Computed values

a-InGaZnO$_4$ cooled at a rate of 3 × 10¹² K/s, O atom (bonded to 1 In, 1 Ga and 2 Zn; 2.73 Å from the defect) at an O vacancy holding two H (charge 0; as two H on metals; the missing O was bonded to 3 In and 1 Zn; nearest metals Zn at 1.9 Å, In at 2.2 Å, In at 2.2 Å, In at 2.3 Å and Ga at 3.1 Å) | r²SCAN (remark: not checked against measurements; a learned potential made the glass; with the core hole its sign may differ) | ΔE$_B$(O 1s, initial state) with respect to the pristine-film O average: 0.73 eV | initial-state O 1s core-level shift (CLS) from the same atom's binding energy in the pristine structure: 0.29 eV
the gas-phase dissociative ionization e⁻ + InCl2(OEt) → InCl(OEt) + Cl⁺ + 2 e⁻ | ωB97M-V//ωB97X-D3(BJ) (remark: not checked against measurements) | thermochemical threshold at 0 K: 16.73 eV
amorphous oxide of In and Zn in the atomic ratio 1:3, Zn atom (bonded to 4 O; 3.92 Å from the defect) at an O vacancy (charge +2; the missing O was bonded to 4 Zn; nearest metals Zn at 2.4 Å, Zn at 2.5 Å, Zn at 2.5 Å, Zn at 2.6 Å and Zn at 2.8 Å) | r²SCAN (remark: not checked against measurements; a learned potential made the glass; without the cell's charged background, about 0.2 eV higher per unit of positive charge; with the core hole its sign may differ) | ΔE$_B$(Zn 1s, initial state) with respect to the pristine-film Zn average: -0.14 eV | initial-state Zn 1s core-level shift (CLS) from the same atom's binding energy in the pristine structure: 0.18 eV
hydroxylated wurtzite ZnO(0001) with 5.6 bridging OH/nm², reaction O-H* + Ga(NMe2)3 → O-Ga(NMe2)2* + HNMe2 (first ligand exchange), 1.08 nm² surface cell | r2SCAN+rVV10 (remark: the polar slab has an unscreened field) | d(H–N) at the TS (bond formed): 1.76 Å | d(Ga–O) at the TS (bond formed): 1.86 Å | d(O–H) at the TS (bond cleaved): 0.99 Å | d(Ga–N) at the TS (bond cleaved): 2.64 Å | lower bound on the magnitude of the imaginary frequency at the transition state: 87 cm⁻¹
yttrium-doped GaN, rocksalt phase, doping level 8.33% of cation sites, fully relaxed, single Ga$_{44}$Y$_4$N$_{48}$ SQS | r²SCAN (remark: the same calculation in r2SCAN+rVV10 missed its lab check) | energy relative to the wurtzite-type (B4) structure: 800.3 meV per formula unit
clean Co(0001) surface, surface Co atom (bonded to 9 Co, and to Al of the adsorbate; level with the adsorbate-free surface's top heavy atom; one of 3 alike) beside reacted AlMe3 (split into CH3Al (on Co) and 2 × CH3 (on Co)), θ = 1.19 nm⁻² | r2SCAN+rVV10 (remark: other products may be lower) | length of the shortest cobalt–cobalt bond: 2.39 Å | max. Co-Co bond distance: 2.50 Å | surface–adsorbate Co–Al bond length: 2.42 Å
non-crystalline In–Ga–Zn oxide with [In]:[Ga]:[Zn] = 3:1:1, O vacancy (charge +1; the missing O was bonded to 4 In; nearest metals In at 2.2 Å, In at 2.2 Å, In at 2.3 Å, In at 2.3 Å and Ga at 3.8 Å) | HSE06 (remark: not checked against measurements; a learned potential made the glass; it may ionize in a larger cell) | relative energy referenced to the average of the two adjacent charge states (if positive, not stable at any Fermi level): 0.50 eV
ZrO$_2$($\bar{1}$11) (monoclinic, clean surface), ordered monolayer of the carboxylic acid C11H5F17O2 (R-COOH → RCOO* + H*, R = 1H,1H,2H,2H-perfluorodecyl, H* on a surface anion) | optB88-vdW on rev-vdW-DF2 geometries (remark: this kind of calculation missed its lab check) | grafting density that minimizes the energy per molecule (candidates 2.25 and 3.38): 2.25 molecules/nm²
Br$_2$ adsorbed on the fluorinated m-HfO$_2$($\bar{1}$11) surface with a surface F density of 18.3 nm⁻², associative (non-dissociative) adsorption at 0.76 nm⁻² | rev-vdW-DF2//r2SCAN+rVV10 (remark: not checked against measurements; the surface is metastable, as it has a lower form) | adsorption energy (negative if bound): -0.32 eV
amorphous In-Ga oxide (In:Ga = 1:1), In atom (bonded to 5 O; 3.43 Å from the defect) at an O vacancy (charge +2; the missing O was bonded to 2 In and 1 Ga; nearest metals Ga at 2.5 Å, In at 2.5 Å, In at 2.6 Å, Ga at 2.7 Å and In at 3.4 Å) | r²SCAN (remark: not checked against measurements; a learned potential made the glass; without the cell's charged background, about 0.2 eV higher per unit of positive charge; with the core hole its sign may differ) | ΔE$_B$(In 1s, initial state) with respect to the pristine-film In average: -0.47 eV | initial-state In 1s core-level shift (CLS) from the same atom's binding energy in the pristine structure: -0.13 eV
V_O with added N near the a-Al$_2$O$_3$/a-InGaZnO$_4$ interface, at a depth of 6.4 Å in amorphous InGaZnO$_4$ from interface 1 | HSE06 (remark: one site in one model; a metastable level; the glass itself may hold the carrier; includes a wider rearrangement of the stack; its depth differs with its charge; this method missed its lab check) | ε(+2/+1) − E$_{VBM}$, a-InGaZnO$_4$: 2.58 eV
reaction Ru(acac)2(CO)2* + O* → Ru(CH3C(O)CHC(CH2)O)(acac)(CO)2* + OH* on Ru(0001), acac: acetylacetonate | r2SCAN+rVV10//rev-vdW-DF2 (remark: this method puts whole depositions too far uphill) | reaction energy for separately adsorbed reactants and products: -0.99 eV
polar orthorhombic Pca2_1 phase of HfO$_2$ with 12.5% of its cations replaced by Y clustered on neighbouring sites and 3.12% of its O sites vacant for charge compensation, fully relaxed Hf$_{28}$Y$_4$O$_{62}$ supercell, single-domain, x_1 along the long axis and x_3 along P, with P referenced to fluorite | LDA (remark: not checked against measurements) | e31: -0.04 C/m2 | e32: -0.81 C/m2 | e15: 0.30 C/m2 | e24: 0.81 C/m2
transition state of the gas-phase reaction MoH2Cp2 + Si(OH)(OSiH3)3 → MoH(OSi(OSiH3)3)Cp2 + H2, singlet path; second reactant: a molecular model of a lone silanol; surface modeled: silica | ωB97X-D3(BJ) | modulus of the imaginary frequency ω‡: 593 cm⁻¹ | d(Mo–H) of the additional bond between the reactants: 2.38 Å | Mayer bond order for the additional inter-reactant Mo-H bond: 0.19 | Σq_Hirshfeld (atoms of reactant 1): 0.62 e
CHCHC(O)CHCCHC adsorbed on Ni(111) | rev-vdW-DF2 | net atoms-in-molecules (AIM) charge of the adsorbate: -1.42 e | change in work function due to adsorption of one adsorbate per 0.85 nm²: -0.63 eV | highest adsorbate normal-mode frequency (harmonic approximation): 3029 cm⁻¹
Lu-substituted wurtzite GaN (16.7% cation-site substitution), (0001) film, +2% biaxial strain, one Ga$_{40}$Lu$_8$N$_{48}$ SQS, single-domain | LDA (remark: the same calculation in r2SCAN+rVV10 missed its lab check) | clamped-film piezoelectric coefficient d$_{33}$,f along the film normal: 6.76 pm/V
H-terminated diamond(111) (one H per surface C atom), band of the skeletal bend at Mo bonded to C, Cl and two O (mixed with the Mo-Cl stretch of Cl bonded to Mo; one mode per cell) at the reacting site after the step C-H* + MoO2Cl2 → C-MoO2Cl* + HCl, cell area 0.9 nm² | rev-vdW-DF2 (remark: not checked against measurements; the product may have lower forms; less sure, as it couples to atoms that were held) | out-of-plane IR intensity per cell: 3.5 km/mol
clean W(110) surface, bis(tert-butylimido)bis(dimethylamido)molybdenum adsorbed on a full inhibitor layer of acetic acid (bound by AcOH → C2H3O2* + ½ H2; 7.4 per nm²), less one molecule per cell,, 1.48 nm² supercell | optB88-vdW//r2SCAN+rVV10 (remark: not checked against measurements) | molecular ΔE$_{ads}$ (negative for binding): -0.82 eV
AsGa in F$\bar{4}$3m, cubic, (100) equi-biaxial tensile straining with free Poisson relaxation perpendicular to the plane | r²SCAN | relative volume change at 0.8% biaxial strain: 0.9 % | relative volume change at 2% biaxial strain: 2.2 % | relative volume change at 4% biaxial strain: 4.4 % | relative volume change at 6% biaxial strain: 6.4 % | relative volume change at 8% biaxial strain: 8.1 % | relative volume change at 10% biaxial strain: 9.8 %
loss of one Br atom from adsorbed TiBr$_4$ to the surface, forming TiBr$_3$* and Br*, on Si-terminated TiSi$_2$ (C54) (111) | r2SCAN+rVV10//rev-vdW-DF2 (remark: the same calculation in rev-vdW-DF2 missed its lab check) | reaction barrier measured from the adsorbed reactant: 0.26 eV | TS energy vs. gas-phase reactant: -0.71 eV
wurtzite CoO(0001) with 5.7 bridging OH per nm² (a model of cobalt's native oxide), acetylacetone (enol) adsorbed, 1.40 nm² cell | optB88-vdW//r2SCAN+rVV10 (remark: not checked against measurements; this method nearly closes the oxide's gap) | molecular ΔE$_{ads}$ (negative for binding): -0.80 eV
the W2N (fcc metal with ordered N in half of its octahedral holes)(001) / fcc Rh(111) junction, listed from the bottom up, matched at 5:15 surface cells, strained by up to 1.5%, each crystal's close-packed rows turned from the last one's by 4° | PBEsol + SOC + Landauer transport (remark: the same calculation in r2SCAN missed its lab check on sharp joins of pure metals; an idealized interface; may not be converged) | areal resistance: 2.22 fΩ m² | ⟨R⟩ for electrons incident from the bottom W$_2$N: 54.9 % | mean electron reflection probability for incidence from the upper Rh: 85.5 % | specific Landauer conductance (per unit area): 0.3162 ×10¹⁵ S/m²
Ta-doped β-Ga$_2$O$_3$ (C2/m, 4.17% of Ga sites substituted, 1.6×10²¹ cm⁻³), ordered neutral dopants, site CN = 6 (O neighbors), undoped-host lattice (r2SCAN), w/o SOC | HSE06 on r2SCAN geometries (remark: not checked against measurements) | mean energy of the minority-spin Ta d level in the conduction band (above the valence band edge): 6.50 eV | bottom of the minority-spin Ta d level in the conduction band (above the valence band edge): 6.25 eV | top of the minority-spin Ta d level in the conduction band (above the valence band edge): 6.83 eV | occupation of the minority-spin Ta d state in the CB: 0.0 % | share on Ta of the minority-spin Ta d level in the conduction band: 60 %
dipolar dissociation (DD) channel e⁻ + CH$_2$=NH → H⁻ + [HCNH]⁺ + e⁻ (gas phase), parent molecule: methanimine | ωB97M-V//ωB97X-D3(BJ) (remark: not checked against measurements) | thermochemical threshold at 0 K: 10.32 eV
α-quartz O$_2$Si, S dopant on an O site neighboring a C dopant on a Si site ($\mathrm{S_{O}}$–$\mathrm{C_{Si}}$), charge 0, C1 symmetry, local vibrational mode: the 3rd highest of 3, in a phonon gap | PBEsol at r2SCAN's lattice (remark: its lab check passed, but had no case like this; may lie within the host's longitudinal optical band) | ω$_{harm}$: 876 cm⁻¹
P21/c-Hf$_{0.5}$Zr$_{0.5}$O$_2$, coherent with the (001) plane of the polar phase at -1% biaxial strain, in its own most stable orientation, one SQS supercell (Hf$_{16}$Zr$_{16}$O$_{64}$) | PBEsol (remark: not checked against measurements) | shortest axis of the pseudocubic unit cell: 4.984 Å | intermediate edge length of the pseudocubic cell: 5.190 Å | longest edge of the pseudocubic cell: 5.313 Å
non-polar orthorhombic (Pbcn) HfO2 with Ti on 6.25% of the cation sites, clamped to the polar phase's (001) plane at -3% biaxial strain, in its own lowest orientation, one quasi-random Hf30Ti2O64 cell | r²SCAN (remark: not checked against measurements) | shortest axis of the pseudocubic unit cell: 4.861 Å | intermediate edge length of the pseudocubic cell: 5.085 Å | longest edge of the pseudocubic cell: 5.790 Å
β-Si3N4(0001) with 6.0 NH2 and 6.0 NH per nm², reaction N-H* + N-SiH3* → (N)2SiH2* + H2 (later ligand exchange; following N-H* + SiH3(NiPr2) → N-SiH3* + HNiPr2; the grafted Si is bonded to one NH of the surface), 1.50 nm² cell | r2SCAN+rVV10 | Si-N internuclear distance across the new bond in the optimized product structure: 1.76 Å | H-N internuclear distance across the new bond in the optimized product structure: 1.01 Å
Si(OH)$_2$F–OSiH$_3$ + H2O (aqueous Si–O cleavage assisted by HF, SiO$_2$ cluster model), plus 3 explicit H2O, etchant conc. 1 M, proceeding associatively | ωB97M-V/SMD//B3LYP-D4 (remark: this method missed its lab check) | in vacuo electronic energy contribution to the free energy of activation at 25 °C: 50.4 kJ/mol | solvation part of ΔG$_{act}$ (continuum model, T = 25 °C): -50.7 kJ/mol | ΔZPE‡ at 25 °C: 7.9 kJ/mol | thermal enthalpy contribution to the Gibbs free energy of activation at 25 °C: -4.4 kJ/mol | −TΔ‡S (25 °C): 64.0 kJ/mol
bare Ir(111), C atom (in CH3; bonded to 3 H, and to Ir of the surface) of reacted AlHMe2 (split into CH3Al (on Ir), H (on Ir) and CH3 (on Ir)), coverage 0.98 per nm² | RPBE ΔSCF on r2SCAN+rVV10 geometries (remark: its lab check passed, but had no case like this; other products may be lower) | C 1s binding energy (referenced to the Fermi level, calibrated to one measured line): 282.80 eV
clean Cu(111) surface, surface Cu atom (bonded to 9 Cu, and to Cl of the adsorbate; 0.1 Å above the adsorbate-free surface's top heavy atom; one of 4 alike) beside reacted SiCl4 (split into Cl3Si (on Cu) and Cl (on Cu)), θ = 1.14 nm⁻² | RPBE ΔSCF on r2SCAN+rVV10 geometries (remark: its lab check passed, but had no case like this; other products may be lower) | Cu 2p3/2 binding energy (referenced to the Fermi level, calibrated to one measured line): 932.55 eV | binding energy offset of the copper 2p3/2 photoemission peak from the substrate's own peak: -0.26 eV
Si-I, F interstitial defect neighboring a vacancy ($\mathrm{F_{i}}$–$\mathrm{v_{Si}}$), charge +1, atom: Si with 1 F at 1.66 Å and 3 Si at 2.33 to 2.36 Å, 1.7 Å from the defect | r2SCAN ΔSCF (remark: such values missed their lab check; one k-point can split like atoms by about 0.3 eV; the frozen core may make Si's shifts 10 to 20% too large) | E$_B$(Si 2p) − E$_B$(Si 2p, perfect crystal): 1.26 eV | initial-state contribution to the Si 2p core-level shift relative to the perfect crystal: 1.00 eV | ΔE$_B$(Si 2p) due to final-state effects (vs. the pristine host): 0.26 eV